Formula & Space group & System & Theory & Remark & Result \\
\hline
HgIn$_4$P$_4$Se & R3m, no. 160 & - & HSE06 & - & formation energy -0.33 eV per atom \\
TaP & I41md & - & LDA & - & volume 15.2 Å³/atom \\
Y$_2$AsN & P4/mmm, no. 123 & - & r2SCAN & doubtful: the cell and its end members may not have kept one structure & mixing energy relative to YN and YAs in the Fm$\bar{3}$m structure 477.6 meV per atom \\
SrPdCuZn & R3m & - & HSE06 & - & mean density of states in a window of roughly ±0.2 eV centred on E$_F$ 0.359 states/eV per atom; average Fermi velocity 8.217 10⁵ m/s \\
Ca$_2$YN$_2$ & C2/m, no. 12 & - & PET-OMat-S (machine-learned potential) & - & volume 20.2 Å³/atom \\
Si$_5$C$_3$ & R3m, no. 160 & +1% uniaxial strain along [0001] & MACE-MPA-0 (machine-learned potential) & - & lowest optical-branch frequency at the BZ center (negative for an imaginary mode) 93.37 cm⁻¹ \\
Cs$_2$MgI$_2$Cl$_2$ & I4/mmm, no. 139 & -2.25% uniaxial strain along [100], other dimensions held & PBEsol & without LO-TO splitting & highest optical phonon frequency at Γ 212 cm⁻¹ \\
Ca$_2$Rh$_3$ & Immm, no. 71 & - & PBEsol & - & product of resistivity and electron mean free path, averaged over directions 10.72 10⁻¹⁶ Ω m²; Hill-averaged Poisson ratio 0.345; longitudinal wave speed c$_L$ in a polycrystal 4.726 km s⁻¹; transverse sound velocity v$_t$ of the polycrystalline aggregate 2.301 km s⁻¹; Debye characteristic temperature from elastic data 284.4 K \\